We ran DFT-HSE06 on the neutral point defect Si_Pt in Nb₂PtSi₂ [No. 127] (30-atom cell, from the pure elements) (remark: doubtful: it includes the strain energy of another functional's geometry) and found that its defect formation energy is 2.5 eV.
We ran DFT (LDA) on Ta2AgF12 [P-1] and found that its density of states within about 0.4 eV of the Fermi level is 0.248 states/eV per atom.
When a neutral Ga interstitial in ScZnGa5 [P4/mmm] (28-atom cell) is calculated with DFT (LDA), the density of states within about 0.4 eV of the Fermi level is 0.370 states/eV per atom.
When rutile O₂V [No. 136] is calculated with rev-vdW-DF2, the density of states within about 0.4 eV of the Fermi level is 0.574 states/eV per atom, the spin polarisation near the Fermi level is 73.85 % and the largest spin moment on one atom is 1.016 μB.